Crystal & Case & Functional & Theoretical Eg^dir [eV] & lab value \\
\hline
GaP & +1.2% biaxial strain in the (001) plane & revPBE & 1.792 & unstrained GaP (F-43m): smallest direct gap = 2.9 eV (300 K) \\